{"compound": "O interstitial near where Al2O3 meets the (0001) face of Al0.25Ga0.75N", "system": "5.9 Å into the Al0.25Ga0.75N from interface 1, the Ga face, (0001), of Al0.25Ga0.75N against Al2O3, bonded to 1 Al + 3 Ga at charge +2, bonded to 1 Al + 2 Ga at charge -2, Fermi level at the VBM of Al0.25Ga0.75N, against O2 molecules", "method": "HSE06", "remark": "one site in one model; includes a wider rearrangement of the stack; the defect moves or rebonds away from this site; not checked against measurements", "formation energy, charge state +2 [eV]": -1.80, "formation energy, charge state +1 [eV]": -0.20}
{"compound": "AlH adsorbed on Al/Cu-terminated η2-CuAl(001) (axes b < c < a)", "method": "optB88-vdW//rev-vdW-DF2", "remark": "the same calculation in rev-vdW-DF2 missed its lab check", "reaction energy for formation from Al(s) and H2(g) [eV]": -0.37}
{"compound": "nitrogen substituting for oxygen near the interface of amorphous HfO2 on amorphous InGaZn4O7", "system": "5.5 Å into the amorphous HfO2 from interface 2, at a site bonded to 4 Hf, Fermi level at the VBM of amorphous InGaZn4O7, against N2 molecules and O2 molecules", "method": "HISS", "remark": "one site in one model; not checked against measurements", "formation energy, charge state 0 [eV]": 5.82, "formation energy, charge state -1 [eV]": 7.96}
{"compound": "Co(PF3)4 adsorbed on Si-terminated CoSi2(111) precovered with 6.1 Si per nm²", "system": "1.49 nm² cell", "method": "RPBE//rev-vdW-DF2", "remark": "the same calculation in rev-vdW-DF2 missed its lab check on clean surfaces; the surface itself rearranges", "formation energy relative to Co(s), HF(g), PH3(g) and H2(g) [eV]": -5.61, "coverage-induced change in adsorption energy from the clean surface (positive if weaker) [eV]": -1.29}
{"compound": "iPr-amd adsorbed on Al/Cu-terminated θ-CuAl2(101)", "system": "iPr-amd: N,N'-diisopropylacetamidinate", "method": "r²SCAN+rVV10//rev-vdW-DF2", "remark": "the same calculation in rev-vdW-DF2 missed its lab check", "energy of formation from CH4(g), NH3(g) and H2(g) [eV]": 5.88}
{"compound": "SiHCl2* on Si-terminated Mo3Si(110) precovered with 8.9 Si*/nm²", "system": "1.35 nm² surface supercell", "method": "r²SCAN+rVV10//rev-vdW-DF2", "remark": "the same calculation in rev-vdW-DF2 missed its lab check on clean surfaces", "energy of formation from HCl(g), SiH4(g) and H2(g) [eV]": -2.66, "coverage-induced change in adsorption energy from the clean surface (positive if weaker) [eV]": 0.24}
{"compound": "OH adsorbed on Rh(211) precovered with 5.6 Cl per nm²", "system": "1.07 nm² cell", "method": "RPBE//rev-vdW-DF2", "remark": "the same calculation in rev-vdW-DF2 missed its lab check on clean surfaces", "ΔEf [H2O(g)/H2(g) reference] [eV]": 0.56, "coverage-induced change in adsorption energy from the clean surface (positive if weaker) [eV]": 0.76}
{"compound": "SiHI2 on the Si-terminated (10-12) surface of TaSi2 precovered with 7.9 Br/nm²", "system": "1.53 nm² surface supercell", "method": "RPBE//rev-vdW-DF2", "remark": "the same calculation in rev-vdW-DF2 missed its lab check on clean surfaces; the surface itself rearranges; the layer has a lower arrangement that the search missed; may include a further rebuilding of the surface", "energy of formation from HI(g), SiH4(g) and H2(g) [eV]": 0.74}
{"compound": "extra H atom at an interstitial site near the amorphous ZrO2/amorphous Al2O3 interface", "system": "on the a-Al2O3 side, 1.4 Å from interface 2, bonds: 1 O at charge +1, 1 Zr at charge -1, Fermi level at the valence band maximum of a-ZrO2, chemical potential from H2 molecules", "method": "HSE06", "remark": "one site in one model; not checked against measurements", "formation energy, charge state -1 [eV]": 4.69}
{"compound": "H interstitial near where HfO2 meets the (0001) face of GaN", "system": "at 3.9 Å from interface 1 into amorphous HfO2 (GaN (0001), Ga face, against HfO2), q = +1: bonded to 1 O, q = -1: bonded to 3 Hf, EF at the VBM of GaN, relative to the isolated H2 molecule", "method": "HISS", "remark": "one site in one model; includes a wider rearrangement of the stack; not checked against measurements", "formation energy, charge state +1 [eV]": -5.40}
{"compound": "interstitial H near the interface of pseudomorphic Ge on Si(001)", "system": "6.8 Å into the Si from interface 1, bonded to 2 Si at charge +1, bonded to 1 Si at charge -1, Fermi level at the VBM of Ge, against H2 molecules", "method": "HSE06", "remark": "one site in one model; not checked against measurements", "formation energy, charge state +1 [eV]": 1.84, "formation energy, charge state 0 [eV]": 1.81, "formation energy, charge state -1 [eV]": 1.46}
{"compound": "extra O atom at an interstitial site near the amorphous Al2O3/amorphous In3GaZn2O8 interface", "system": "3.4 Å into the amorphous In3GaZn2O8 from interface 2, bonded to 1 In + 1 O + 1 Zn at charge 0, bonded to 1 In + 2 Zn at charge -2, Fermi level at the VBM of amorphous In3GaZn2O8, against O2 molecules", "method": "HISS", "remark": "one site in one model; the defect moves or rebonds away from this site; not converged with the cell's size; its depth differs with its charge; not checked against measurements", "formation energy, charge state -2 [eV]": 4.17}